Calculated properties

Task: estimate the dielectric-dependent r2SCAN hybrid on r2SCAN geometries result for P_N at an a-type edge threading dislocation in GaN (P6₃mc, No. 186) (Burgers vector 1/3⟨11-20⟩, line along [0001], glide plane (1-100), core structure: 8 ring, one defect per 10.4 Å of line) (remark: the same calculation in r2SCAN missed its lab check in Si; the clean core has a lower form, which was corrected for; the core shifts or is rebuilt, so it depends on the defects' spacing).
Answer: defect–dislocation interaction energy at defect charge q = 0, with attraction counted as positive 3.04 eV

Task: estimate the HSE06 on r2SCAN geometries result for Pd on Si's site at the perfect 60° dislocation in Si (Fd-3m) (Burgers vector 1/2⟨110⟩, line along ⟨110⟩, glide plane (111), core structure: glide set, with a 5/7 ring and its core atoms paired along the line, one defect per 15.4 Å of line) (remark: the same calculation in r2SCAN missed its lab check).
Answer: defect–dislocation interaction energy at defect charge q = 0, with attraction counted as positive 2.14 eV

Q: What does r²SCAN give for Cu in an interstitial site at the Ga core of the perfect 60° dislocation in GaAs (F4̄3m, No. 216) (Burgers vector 1/2⟨110⟩, line along ⟨110⟩, glide plane (111), core structure: glide set, with a 5/7 ring and a single period, one defect per 16.0 Å of line) (remark: this method missed its lab check in Si; includes the potential of a charged line, which depends on the cell)?
A: The binding energy to the dislocation (positive = attractive) at a Fermi level 0.16 eV above the VBM is 0.36 eV and the binding energy to the dislocation (positive = attractive) at a Fermi level 0.72 eV above the VBM is 1.09 eV.

Q: What does HSE06 on r2SCAN geometries give for interstitial O at the C core of the vacancy-type Frank partial dislocation in SiC (P6₃mc, No. 186) (4H polytype, Burgers vector 1/4[0001], line along ⟨11-20⟩, fault plane (0001), lowest core structure found, one defect per 12.3 Å of line) (remark: the same calculation in r2SCAN missed its lab check in Si; the clean core has a lower form, which was corrected for)?
A: The binding energy to the dislocation (positive = attractive) at a Fermi level 0.74 eV above the VBM is 5.54 eV and the binding energy to the dislocation (positive = attractive) at a Fermi level 2.27 eV above the VBM is 4.17 eV.

Task: estimate the dielectric-dependent r2SCAN hybrid on r2SCAN geometries result for Ga-site In at a perfect (undissociated) screw dislocation in GaP (F4̄3m, No. 216) (Burgers vector 1/2⟨110⟩, line along ⟨110⟩, core structure: glide set, reconstructed with a double period, one defect per 15.4 Å of line) (remark: the same calculation in r2SCAN missed its lab check in Si).
Answer: defect–dislocation interaction energy at defect charge q = 0, with attraction counted as positive 0.33 eV